Simulation summary

r2SCAN+rVV10 gives La0.45Si0.35Al0.2O0.98N0.46 glass (remark: a learned potential made the glass) a mass density of 4.769 g cm⁻³, an elastic modulus (E) of 103 GPa, an average cation coordination number of 5.34, a bond length averaged over all bonds of 2.209 Å and a formation energy per atom of -2.77 eV atom⁻¹.
r2SCAN+rVV10 gives Sb60Te29In6Se5 glass (remark: a learned potential made the glass) a mass density of 6.076 g cm⁻³, an elastic modulus (E) of 27.9 GPa, a CN_avg of 2.97, a bond length averaged over all bonds of 2.898 Å and a formation energy per atom of 0.0111 eV atom⁻¹.
r2SCAN+rVV10 gives HfO2-SrO glass (molar ratio 73:27) (remark: a learned potential made the glass) a mass density of 8.080 g cm⁻³, an elastic modulus (E) of 117 GPa, an average cation coordination number of 6.40, a bond length averaged over all bonds of 2.240 Å and a formation energy per atom of -3.65 eV atom⁻¹.
r2SCAN+rVV10 gives TiO2/Al2O3-doped HfO2 glass (11.6 mol% TiO2 and 5.3 mol% Al2O3) (remark: a learned potential made the glass) a mass density of 8.345 g cm⁻³, an elastic modulus (E) of 140 GPa, an average cation coordination number of 6.11, a bond length averaged over all bonds of 2.064 Å and a formation energy per atom of -3.63 eV atom⁻¹.
r2SCAN+rVV10 gives SiO2-Al2O3-HfO2 glass (molar ratio 43.6:21.2:35.2) (remark: a learned potential made the glass) a mass density of 4.744 g cm⁻³, an elastic modulus (E) of 112 GPa, an average cation coordination number of 4.84, a bond length averaged over all bonds of 1.868 Å and a formation energy per atom of -3.23 eV atom⁻¹.
r2SCAN+rVV10 predicts that Al2O3-SiO2-TiO2-HfO2 glass (molar ratio 32.5:34.4:17.2:15.9) (remark: a learned potential made the glass) has a mass density of 3.834 g cm⁻³, an elastic modulus (E) of 115 GPa, an average cation coordination number of 4.71, a bond length averaged over all bonds of 1.837 Å and a formation energy per atom of -3.19 eV atom⁻¹.
r2SCAN+rVV10 predicts that Al0.6Si0.26B0.14O1.51N0.08 glass (remark: a learned potential made the glass) has a mass density of 2.676 g cm⁻³, an elastic modulus (E) of 103 GPa, an average cation coordination number of 4.13, a bond length averaged over all bonds of 1.718 Å and a formation energy per atom of -2.91 eV atom⁻¹.
r2SCAN+rVV10 gives amorphous Ta89Al6Zr5 oxide (remark: a learned potential made the glass) a mass density of 7.413 g cm⁻³, an elastic modulus (E) of 97.8 GPa, an average cation coordination number of 5.71, a bond length averaged over all bonds of 1.964 Å and a formation energy per atom of -3.06 eV atom⁻¹.